amorphous InGaZnO4 with a low mass density of 5.53 g cm⁻³, O atom (bonded to 1 Ga and 2 Zn; 3.28 Å from the defect) at an O vacancy (charge +2; the missing O was bonded to 1 Ga and 2 Zn; nearest metals Zn at 2.2 Å, Ga at 2.3 Å, Zn at 2.5 Å, Zn at 3.1 Å and Ga at 3.7 Å) | r²SCAN (remark: not checked against measurements; a learned potential made the glass; without the cell's charged background, about 0.2 eV higher per unit of positive charge; with the core hole its sign may differ) | initial-state O 1s binding-energy shift (relative to its element's mean in the defect-free film) -0.37 eV | initial-state O 1s binding-energy shift (relative to the same atom without the defect) 0.09 eV